[HSE06 on r2SCAN+rVV10 geometries] 3-layer stack of InSe in AbbA BccB AbbA stacking, sites lettered from the bottom, anions in capitals, in an applied vertical field D/ε0, positive upward, atoms held fixed (remark: not checked against measurements): out-of-plane electronic polarizability per unit area divided by ε_0 (slope of potential step vs. field) = 21.45 Å
[LDA] a parallel bilayer of H-MoTe2 in AbA BcB stacking, sites lettered from the bottom, anions in capitals, in an applied vertical field D/ε0, positive upward, atoms held fixed (remark: not checked against measurements): out-of-plane electronic polarizability per unit area divided by ε_0 (slope of potential step vs. field) = 12.65 Å